First-principles data

compound & symmetry & functional & remark & result \\
\hline
Cu2InAlSe3S & P1, #1 & r2SCAN & - & total magnetic moment per atom 0.00 μB per atom \\
NdGaC & C2/m, #12 & r2SCAN & 4f levels left out & computed E_gap 0.00 eV \\
MgTc & Pm-3m, #221 & r²SCAN+rVV10, from the Fermi surface & - & ⟨ħω_p⟩ 6.34 eV \\
GeF2 & P212121, #19 & r²SCAN+rVV10 & - & total magnetic moment per atom 0.00 μB per atom \\